Simulation summary

## (001) Hf<sub>3</sub>Co<sub>2</sub>Ge<sub>3</sub> surface (Cmcm, #63), 13.2 Å film
DFT (PBEsol) results
average distance from each atom to its closest neighbor: 2.487 Å
slab thickness between the outermost nuclei: 12.00 Å
shortest nearest-neighbor distance: 2.310 Å

## (11-20) CrPtTe<sub>2</sub> surface (P-3m1, #164), 8.4 Å film
DFT (PBEsol) results
average distance from each atom to its closest neighbor: 2.674 Å
slab thickness between the outermost nuclei: 6.518 Å
shortest nearest-neighbor distance: 2.635 Å

## Zn2PI (R3m), sheet, 3 layers
PBE+D3(BJ) results
average distance from each atom to its closest neighbor: 2.405 Å
distance between the outermost atomic planes: 18.03 Å
average spacing between neighboring layers: 7.109 Å

## (11-20) delafossite AgRhO<sub>2</sub> surface, 9.3 Å film
DFT (PBE) results
average distance from each atom to its closest neighbor: 2.047 Å
slab thickness between the outermost nuclei: 7.612 Å
shortest nearest-neighbor distance: 2.004 Å

## (010) WIrO<sub>4</sub> surface (Cmmm, #65), 10.0 Å film
DFT (PBEsol) results
average distance from each atom to its closest neighbor: 1.957 Å
slab thickness between the outermost nuclei: 9.127 Å
shortest nearest-neighbor distance: 1.918 Å

## In (Im-3m), (110) surface, 13.1 Å film
DFT (PBEsol) results
remark: doubtful
average distance from each atom to its closest neighbor: 3.204 Å
slab thickness between the outermost nuclei: 10.47 Å
shortest nearest-neighbor distance: 3.201 Å

## (11-20) PdAuSn<sub>2</sub> surface (P-3m1, #164), 4.2 Å film
DFT (PBEsol) results
average distance from each atom to its closest neighbor: 2.686 Å
slab thickness between the outermost nuclei: 2.922 Å
shortest nearest-neighbor distance: 2.664 Å

## L11 NiCu (R-3m), (10-10) surface, 4.3 Å film
DFT (PBEsol) results
average distance from each atom to its closest neighbor: 2.367 Å
slab thickness between the outermost nuclei: 3.305 Å
shortest nearest-neighbor distance: 2.339 Å

## (100) MgSb<sub>2</sub> surface (P2<sub>1</sub>/m, #11), 9.1 Å film
DFT (PBEsol) results
average distance from each atom to its closest neighbor: 2.888 Å
slab thickness between the outermost nuclei: 8.230 Å
shortest nearest-neighbor distance: 2.861 Å

## 1T-TaS2 (P-3m1), sheet, 1 layer
PBE+D3(BJ) results
average distance from each atom to its closest neighbor: 2.471 Å
distance between the outermost atomic planes: 3.085 Å
lattice parameter a: 3.343 Å

## (100) Mg<sub>4</sub>ZnO<sub>5</sub> surface (C2/m, #12), 4.3 Å film
DFT (r2SCAN) results
average distance from each atom to its closest neighbor: 1.856 Å
slab thickness between the outermost nuclei: 3.317 Å
shortest nearest-neighbor distance: 1.803 Å

## (111) cuprite-type disilver oxide surface (Pn-3m, #224), 10.7 Å film
DFT-LDA results
average distance from each atom to its closest neighbor: 2.010 Å
slab thickness between the outermost nuclei: 9.316 Å
shortest nearest-neighbor distance: 1.984 Å

## (100) FeSnAs surface (Pmn2<sub>1</sub>, #31), 4.5 Å film
DFT (PBEsol) results
remark: doubtful
average distance from each atom to its closest neighbor: 2.261 Å
slab thickness between the outermost nuclei: 3.012 Å
shortest nearest-neighbor distance: 1.992 Å

## (10-10) Zr<sub>2</sub>TaC<sub>3</sub> surface (P-3m1, #164), 8.4 Å film
DFT (r2SCAN) results
average distance from each atom to its closest neighbor: 2.165 Å
slab thickness between the outermost nuclei: 7.204 Å
shortest nearest-neighbor distance: 2.060 Å

## (10-10) thallium pyrovanadate surface (P-3m1, #164), 10.5 Å film
DFT (PBE) results
average distance from each atom to its closest neighbor: 1.986 Å
slab thickness between the outermost nuclei: 8.530 Å
shortest nearest-neighbor distance: 1.638 Å

## Zr2WTiSe8 (P2/m), sheet, 2 layers
rev-vdW-DF2 results
average distance from each atom to its closest neighbor: 2.587 Å
distance between the outermost atomic planes: 9.455 Å
average spacing between neighboring layers: 6.126 Å

## (101) beta-copper tetraiodomercurate surface (I-42m, #121), 16.7 Å film
DFT (PBE) results
average distance from each atom to its closest neighbor: 2.635 Å
slab thickness between the outermost nuclei: 15.63 Å
shortest nearest-neighbor distance: 2.545 Å

## TiNbO<sub>4</sub>, (100) slab, about 10 Å thick ({110} on the underlying tetragonal axes), with Se for the outermost O
DFT (PBE) results
average distance from each atom to its closest neighbor: 2.042 Å
distance between the outermost atomic planes: 10.99 Å
separation between a replacement atom and the closest atom in the rest of the thin film: 2.531 Å

## (001) burnt lime surface, 14.5 Å film
DFT (PBE) results
average distance from each atom to its closest neighbor: 2.386 Å
slab thickness between the outermost nuclei: 12.04 Å
shortest nearest-neighbor distance: 2.366 Å

## (001) rock-salt stannous selenide surface, 11.9 Å film
DFT (PBEsol) results
average distance from each atom to its closest neighbor: 2.754 Å
slab thickness between the outermost nuclei: 8.816 Å
shortest nearest-neighbor distance: 2.746 Å

## (001) rock-salt aluminium arsenide surface, 13.1 Å film
DFT (PBEsol) results
average distance from each atom to its closest neighbor: 2.582 Å
slab thickness between the outermost nuclei: 10.76 Å
shortest nearest-neighbor distance: 2.541 Å

## pilsenite (Bi<sub>4</sub>Te<sub>3</sub>), (11-20) surface plane, 4.4 Å film
DFT (PBE) results
average distance from each atom to its closest neighbor: 2.999 Å
slab thickness between the outermost nuclei: 2.635 Å
shortest nearest-neighbor distance: 2.979 Å

## (010) V<sub>2</sub>TaMoC<sub>4</sub> surface (C2/m, #12), 7.5 Å film
DFT (PBEsol) results
average distance from each atom to its closest neighbor: 2.046 Å
slab thickness between the outermost nuclei: 6.145 Å
shortest nearest-neighbor distance: 1.923 Å

## (10-10) TiVC<sub>2</sub> surface (R-3m, #166), 4.3 Å film
DFT (PBE) results
average distance from each atom to its closest neighbor: 1.962 Å
slab thickness between the outermost nuclei: 3.618 Å
shortest nearest-neighbor distance: 1.873 Å